At the DFT (r2SCAN) level, tetragonal MgK2ZnH2F4 [I4/mmm, No. 139] shows a reciprocal of the direction-averaged inverse hole effective mass of 3.073 m_e and a highest zone-center phonon frequency of the computed cell of 1757 cm^-1.
At the rev-vdW-DF2 level, orthorhombic In2SnTeO8 [Cmmm, No. 65] shows a reciprocal of the direction-averaged inverse hole effective mass of 1.551 m_e.
According to DFT (r2SCAN), monoclinic CaMg7SeSTe6 [Pm, No. 6] has a reciprocal of the direction-averaged inverse hole effective mass of 1.313 m_e and a highest zone-center phonon frequency of the computed cell of 317.5 cm^-1.
At the DFT (r2SCAN) level, orthorhombic BiNbO4 [Cmc21, No. 36] shows a reciprocal of the direction-averaged inverse hole effective mass of 1.503 m_e.
At the mBJ level, tetragonal YScV2O8 [I-4m2, No. 119] shows a reciprocal of the direction-averaged inverse hole effective mass of 5.186 m_e.
According to DFT (PBEsol), rhombohedral ZnHgTi2O6 [R3, No. 146] has a reciprocal of the direction-averaged inverse hole effective mass of 1.433 m_e, a G_VRH of 35.37 GPa, an E_Hill of 99.01 GPa, a highest zone-center phonon frequency of the computed cell of 673.7 cm^-1, a Poisson's ratio (Hill) of 0.400 and a longitudinal sound speed in the polycrystalline material of 5.558 km/s.
According to DFT (r2SCAN), rhombohedral MgCd4SSe4 [R3m, No. 160] has a reciprocal of the direction-averaged inverse hole effective mass of 0.349 m_e.
At the mBEEF level, monoclinic Ag2HgSiS3Te [Cm, No. 8] shows a reciprocal of the direction-averaged inverse hole effective mass of 0.895 m_e.
At the DFT (r2SCAN) level, Mg4SSeTe2 [P3m1] shows a reciprocal of the direction-averaged inverse hole effective mass of 0.563 m_e.
At the AM05 level, triclinic In2AlGaB2P6 [P1, No. 1] shows a reciprocal of the direction-averaged inverse hole effective mass of 0.254 m_e.
According to HLE17, tetragonal HfZrN2O [I4mm, No. 107] (remark: doubtful) has a reciprocal of the direction-averaged inverse hole effective mass of 0.666 m_e.
At the DFT (PBEsol) level, monoclinic CsAuTe3 [C2/c, No. 15] (remark: doubtful: the gap is so narrow that the bands may be inverted) shows a reciprocal of the direction-averaged inverse hole effective mass of 0.470 m_e.
According to LDA (VWN), tetragonal K6S2Se [I4/mmm, No. 139] (remark: doubtful) has a reciprocal of the direction-averaged inverse hole effective mass of 2.994 m_e.
At the DFT (r2SCAN) level, PTaO4 [Amm2] (remark: doubtful) shows a reciprocal of the direction-averaged inverse hole effective mass of 1.710 m_e.
According to DFT (r2SCAN), orthorhombic HfTi2Os3Al6 [Imm2, No. 44] (remark: doubtful) has a reciprocal of the direction-averaged inverse hole effective mass of 0.513 m_e.
According to r2SCAN+rVV10, CaGa2As2O7 [R32] (remark: doubtful) has a reciprocal of the direction-averaged inverse hole effective mass of 2.977 m_e.
According to rev-vdW-DF2, SbSeS [Cm] (remark: doubtful) has a reciprocal of the direction-averaged inverse hole effective mass of 0.377 m_e.
According to DFT (r2SCAN), orthorhombic MgSc2O4 [Cmcm, No. 63] has a reciprocal of the direction-averaged inverse hole effective mass of 1.095 m_e.
According to mTASK, monoclinic CsKC8N6 [Cm, No. 8] (remark: doubtful) has a reciprocal of the direction-averaged inverse hole effective mass of 6.524 m_e.
At the DFT (LDA) level, rhombohedral Mg5ZnTe3Se3 [R3, No. 146] shows a reciprocal of the direction-averaged inverse hole effective mass of 0.370 m_e.
According to r2SCAN+D3(BJ)-ATM, orthorhombic SrCdO2 [Pnma, No. 62] has a reciprocal of the direction-averaged inverse hole effective mass of 1.461 m_e.
According to vdW-DF-C09, Cd4S2SeTe [I-42m] has a reciprocal of the direction-averaged inverse hole effective mass of 0.200 m_e.
According to r2SCAN+D3(BJ)-ATM, orthorhombic CaCdZn2S4 [Amm2, No. 38] has a reciprocal of the direction-averaged inverse hole effective mass of 0.522 m_e.
According to TPSS, tetragonal RbNaMg2P2 [P4mm, No. 99] (remark: doubtful) has a reciprocal of the direction-averaged inverse hole effective mass of 0.745 m_e.
According to r2SCAN+D3(BJ), tetragonal ZnSc2SnN4 [I-4, No. 82] (remark: doubtful) has a reciprocal of the direction-averaged inverse hole effective mass of 2.286 m_e.
According to vdW-DF3-opt2, rhombohedral MgCdO2 [R3m, No. 160] (remark: doubtful) has a reciprocal of the direction-averaged inverse hole effective mass of 0.616 m_e.
According to DFT (PBEsol), tetragonal AuBS2 [I-42d, No. 122] has a reciprocal of the direction-averaged inverse hole effective mass of 0.594 m_e.
According to DFT (r2SCAN), tetragonal BaZrN2 [I-42d, No. 122] has a reciprocal of the direction-averaged inverse hole effective mass of 0.889 m_e and a relative energy E_rel (reference: P4/nmm structure) of 82.29 meV per atom.
At the DFT (PBEsol) level, tetragonal AgBS2 [I-42d, No. 122] shows a reciprocal of the direction-averaged inverse hole effective mass of 0.702 m_e, a G_VRH of 24.68 GPa, an E_Hill of 68.68 GPa, an elastic constant C11 of 154.2 GPa, an elastic constant C12 of 92.16 GPa and an elastic constant C13 of 88.19 GPa.
At the DFT (r2SCAN) level, rhombohedral Na2ScInCl6 [R3, No. 146] shows a reciprocal of the direction-averaged inverse hole effective mass of 2.946 m_e.
At the mTASK level, trigonal Al6P2AsSb3 [P3m1, No. 156] shows a reciprocal of the direction-averaged inverse hole effective mass of 0.326 m_e.
At the vdW-DF-C09 level, triclinic Ag2LiInBr2Cl4 [P1, No. 1] (remark: doubtful) shows a reciprocal of the direction-averaged inverse hole effective mass of 2.139 m_e.